First-principles data

Formula; Space group; Theory; Remark; Theoretical binding energy of the exciton that the optical gap counts [eV]
HgCd3Se4; No. 215; the Wannier-Mott model (on r²SCAN's masses and permittivity); by the Wannier-Mott model; 0.01
orthorhombic barium indate; -; the Wannier-Mott model (on r²SCAN's masses and permittivity); by the Wannier-Mott model; 0.16
moissanite-6H (silicon carbide); -; the Wannier-Mott model (on r²SCAN's masses and permittivity); by the Wannier-Mott model; 0.09
HgCd2O3; No. 166; the Wannier-Mott model (on r²SCAN's masses and permittivity); by the Wannier-Mott model; 0.08